Simulation summary

NaCu2VS4 (P-42m, tetragonal), uniaxial strain ε = +1.2% along [110]; DFT-HSE06 (remark: doubtful); electron band mass 2.81 m₀
Ga4SnSb2Se (I-42m, tetragonal); DFT-HSE06; electron band mass 0.04 m₀
ZnSc4As4S (R3m); DFT-PBEsol; electron band mass 3.32 m₀
ZnSe (P4_2/mnm, tetragonal), -0.75% biaxial strain parallel to (100); DFT (LDA); electron band mass 0.10 m₀; vs lab value: unstrained ZnSe (F-43m): electron mass 0.16 m_e (298 K, density-of-states)